compound, case, theory, remark, ⁷¹Ga quadrupole coupling constant (C_Q) [MHz]
"indium gallium oxide (amorphous, 1 In per 5 Ga)", "Ga atom (bonded to 4 O at 1.84 to 1.87 Å), pristine structure from quench run 7", LAK on r²SCAN geometries, such values missed their lab check; a learned potential made the glass, -10.8